Simulation summary

1. ZnRb$_{4}$P$_{2}$ in R-3m: HSE calculated lowest direct bandgap 1.65 eV
2. W$_{2}$Sn$_{3}$O$_{9}$ in P2$_{1}$/c: r²SCAN mass density 5.36 g/cm³, energy above the convex hull of competing phases 63 meV/atom, cohesion energy 5.54 eV atom⁻¹
3. Sn$_{2}$CaBaTe$_{2}$O$_{12}$ in P-3: r²SCAN volume per atom 14.6 A^3/atom
4. Cd$_{5}$Mg$_{3}$SbN in P3m1: r²SCAN volume per atom 19.1 A^3/atom